orthorhombic Cu1 Mo1 (space group Pnma); PET-OMAD-S (machine-learned potential); energy relative to the Pmma structure: 16.27 meV/atom